Simulation summary

We ran r2SCAN+D4 on tetragonal gold(III) phosphate in P4/n and found that its energy of formation is -1.42 eV per atom.

We ran HSE06 on tetragonal Cd4MgO5 in I-4 and found that its energy of formation is -1.34 eV per atom.

When monoclinic Nb4Zr2Lu4GeC8 in P2/m is calculated with r2SCAN, the energy of formation is -0.70 eV per atom.

When MgTh2O2Te3 in I4/mmm is calculated with r2SCAN+rVV10, the energy of formation is -2.40 eV per atom.

We ran r2SCAN on rhombohedral Mg8PbSi7F48 in R-3 and found that its energy of formation is -3.50 eV per atom.

When tetragonal AlBeHgCuTe4 in I-4 is calculated with r2SCAN, the energy of formation is -0.36 eV per atom.

When Zr5Ge3 in P63/mcm is calculated with r2SCAN, the energy of formation is -0.87 eV per atom.

When cubic antiperovskite Sr3GeO in Pm-3m is calculated with r2SCAN+rVV10, the energy of formation is -1.62 eV per atom.

We ran r2SCAN on monoclinic Nb3Bi5O16 in P2 and found that its energy of formation is -2.00 eV per atom.

We ran r2SCAN on tetragonal BeHg2Cu5Ge2Te10 in I-4 and found that its energy of formation is -0.16 eV per atom.

We ran r2SCAN+rVV10 on orthorhombic W6TaFeSe16 in Amm2 and found that its energy of formation is -0.58 eV per atom.

When rhombohedral TaLiN2 in R-3m is calculated with r2SCAN, the energy of formation is -1.23 eV per atom.

When hexagonal BiMg3N in P6_3/mmc is calculated with r2SCAN, the energy of formation is -0.62 eV per atom.

When tetragonal Li12Na2KCsSi4O16 in I4/m is calculated with r2SCAN, the energy of formation is -2.51 eV per atom.

When rhombohedral Ta5CN4 in R-3m is calculated with r2SCAN, the energy of formation is -1.18 eV per atom.

We ran r2SCAN on orthorhombic CuPd10Sc12Ba2Sb12S2 in Pmm2 and found that its energy of formation is -1.18 eV per atom.